DFT results

We ran DFT-r2SCAN on monoclinic libethenite (copper hydroxide phosphate) (300 K) and found that its median mean free path of heat carriers is 3.3 nm and its median heat-carrier lifetime is 1.6 ps.
We ran DFT-r2SCAN on AgH3C5O3S (P-1) (at 300 K) and found that its median mean free path of heat carriers is 17 nm.
We ran DFT-r2SCAN on cubic copper(III) fluoride (No. 204) (600 K) and found that its median mean free path of heat carriers is 7.4 nm, its median speed of heat-carrying phonons is 2.6 km/s and its median heat-carrier lifetime is 2.4 ps.
We ran DFT-r2SCAN on MgS2O7 (P-1) (at 300 K) and found that its median mean free path of heat carriers is 13 nm and its median heat-carrier lifetime is 5.1 ps.
We ran DFT-r2SCAN on baryte (barium sulfate) (300 K) and found that its median mean free path of heat carriers is 6.0 nm and its median heat-carrier lifetime is 2.8 ps.
We ran DFT-r2SCAN on northupite (Na₃Mg(CO₃)₂Cl) (300 K) and found that its median mean free path of heat carriers is 9.2 nm.
We ran DFT-r2SCAN on trigonal Sr₂(CN₂)F₂ (No. 164) (300 K) and found that its median mean free path of heat carriers is 31 nm and its median heat-carrier lifetime is 9.9 ps.
We ran r2SCAN+U on cubic LaMn₃Ga₄O₁₂ (No. 204) (600 K) and found that its median mean free path of heat carriers is 40 nm and its median heat-carrier lifetime is 10 ps.
When garnet-type Ca₃Rh₂Ge₃O₁₂ (300 K) is calculated with DFT-r2SCAN, the median mean free path of heat carriers is 68 nm, the median speed of heat-carrying phonons is 3.4 km/s and the median heat-carrier lifetime is 16 ps.
We ran r2SCAN+rVV10 on cubic strontium phosphide (No. 206) (600 K) and found that its median mean free path of heat carriers is 40 nm and its median heat-carrier lifetime is 15 ps.
When koettigite (Zn₃(AsO₄)₂·8H₂O) (300 K) is calculated with r2SCAN+rVV10, the median mean free path of heat carriers is 23 nm.
When cubic yttrium gallium garnet (No. 230) (600 K) is calculated with DFT-r2SCAN, the median mean free path of heat carriers is 50 nm, the median speed of heat-carrying phonons is 3.7 km/s and the median heat-carrier lifetime is 14 ps.
We ran DFT-r2SCAN on orthorhombic strontium azide (No. 70) (300 K) and found that its median mean free path of heat carriers is 12 nm, its median speed of heat-carrying phonons is 2.3 km/s and its median heat-carrier lifetime is 4.8 ps.
We ran DFT-r2SCAN on Cu3Mo2O9 (P-1) (at 300 K) and found that its median mean free path of heat carriers is 3.0 nm and its median heat-carrier lifetime is 1.9 ps.